Calculated properties

[RPBE//rev-vdW-DF2] reaction 1/3 [CuCl]3(g) + 1/4 (CH3)2NNH2(g) → Cu(s) + 1/4 CH2NH(g) + 1/4 HCN(g) + HCl(g) (remark: this method missed its lab check, putting depositions too far uphill): electronic reaction energy = 0.43 eV, reaction free energy with each gas at 1 bar (200 °C) = -0.28 eV, reaction free energy with each gas at 1 bar (300 °C) = -0.40 eV, reaction free energy with each gas at 1 bar (400 °C) = -0.53 eV
[RPBE//rev-vdW-DF2] reaction Ni(dmap)2(g) + AlH3(N(CH3)3)(g) → NiAl(s) + 2 CH3N(CH3)CH2C(CH3)O(g) + N(CH3)3(g) + 5/2 H2(g), dmap: 1-dimethylamino-2-propoxide (remark: this method missed its lab check, putting depositions too far uphill): electronic reaction energy = -1.31 eV, reaction free energy with each gas at 1 bar (200 °C) = -4.44 eV, reaction free energy with each gas at 1 bar (300 °C) = -5.01 eV, reaction free energy with each gas at 1 bar (400 °C) = -5.59 eV
[rev-vdW-DF2] reaction 2 AlH3(N(CH3)3)(g) + 2 WOCl4(g) → W(s) + WO2Cl2(g) + 2 AlCl3(g) + 2 N(CH3)3(g) + 3 H2(g) (remark: this method missed its lab check, putting depositions too far uphill): electronic reaction energy = -4.09 eV, reaction free energy with each gas at 1 bar (200 °C) = -6.77 eV, reaction free energy with each gas at 1 bar (300 °C) = -7.28 eV, reaction free energy with each gas at 1 bar (400 °C) = -7.80 eV
[RPBE//rev-vdW-DF2] reaction TiCpCl3(g) + 7/2 SiH3N(CH3)2(g) → TiSi2(s) + 7/2 CH3NCH2(g) + 3/2 SiCl2(g) + 5/2 C2H2(g) + 7 H2(g) (remark: this method missed its lab check, putting depositions too far uphill): electronic reaction energy = 11.71 eV, reaction free energy with each gas at 1 bar (200 °C) = 4.13 eV, reaction free energy with each gas at 1 bar (300 °C) = 2.79 eV, reaction free energy with each gas at 1 bar (400 °C) = 1.43 eV
[rev-vdW-DF2] reaction Ir(C2H4)2(acac)(g) + 9/4 CH3OH(g) → Ir(s) + 2 CH2CO(g) + 9/4 CO(g) + 5 CH4(g), acac: acetylacetonate (remark: this method missed its lab check, putting depositions too far uphill): electronic reaction energy = 0.76 eV, reaction free energy with each gas at 1 bar (200 °C) = -4.08 eV, reaction free energy with each gas at 1 bar (300 °C) = -4.96 eV, reaction free energy with each gas at 1 bar (400 °C) = -5.82 eV
[RPBE//rev-vdW-DF2] the reaction Ru(CH2CHCHCH2)(PhEt)(g) + 6 N2H4(g) → Ru(s) + 12 HCN(g) + 14 H2(g), PhEt: ethylbenzene (remark: this method missed its lab check, putting depositions too far uphill): electronic reaction energy = 11.71 eV, reaction free energy with each gas at 1 bar (200 °C) = -4.88 eV, reaction free energy with each gas at 1 bar (300 °C) = -7.54 eV, reaction free energy with each gas at 1 bar (400 °C) = -10.24 eV